Calculated properties

Formula & Symmetry & System & experimental value & Functional & Calculated band gap [eV] \\
\hline
AgBC4N4 & P-43m & at 3 GPa & - & HSE06 & 5.89 \\
B2CeCo3 & P6/mmm, no. 191 & +1% equibiaxial strain in (0001) & unstrained B2CeCo3 (P6/mmm): band gap 0 eV (a metal, no gap) & r2SCAN & 0.00 \\
strontium magnesium silicide SrMgSi & Pnma, #62 & +2% uniaxial deformation along [100] & - & revM11 & 4.38 \\
Cu2SiSe3 & P21/c & +0.75% biaxial strain in the (001) plane & - & PBEsol & 0.72 \\
CrPd6Zn & P4/mmm & spins parallel & - & r2SCAN & 0.00 \\
Ir$_5$Pd intermetallic & P4/mmm, #123 & - & - & HISS & 0.00 \\
indium tin selenide In$_2$SnSe & Amm2, #38 & - & - & HSE06 & 0.00 \\
magnesium mercury zinc sulfide MgHg$_2$Zn$_2$S$_5$ & C222$_1$, #20 & - & - & LDA & 0.84 \\
magnesium platinum silicide MgPt$_2$Si$_2$ & Cmcm, #63 & - & - & HSE06 & 0.00 \\
LaRh$_2$Ga$_2$ intermetallic & P4/nmm, #129 & - & - & PBEsol & 0.00 \\
ReSn3S2Se6 & P3m1 & - & - & vdW-DF-cx & 0.00 \\
manganese boride Mn$_2$B$_3$ & Cmcm, #63 & FM state & - & r2SCAN & 0.00 \\